the dissociation of SiBrCH3* into SiCH3* and Br* on the Si-terminated TiSi(210) surface (lattice parameters b < c < a) was studied in rev-vdW-DF2, where its transition-state Si–Br bond length for the bond being broken equals 2.96 Å, its imaginary frequency of the transition state (magnitude, rigid slab) equals 35 cm⁻¹, its transition-state net Bader charge of the adsorbate equals -0.67 e and its ZPE correction to the forward barrier equals -0.02 eV. Within rev-vdW-DF2, SiBr2N(CH3)2(a) → SiBrN(CH3)2(a) + Br(a) on the Si-terminated (112) face of the tetragonal polymorph of WSi2 is found to have a transition-state Si–Br bond length for the bond being broken of 2.53 Å, an imaginary frequency of the transition state (magnitude, rigid slab) of 18 cm⁻¹, a transition-state net Bader charge of the adsorbate of -0.52 e and a ZPE correction to the forward barrier of -0.02 eV.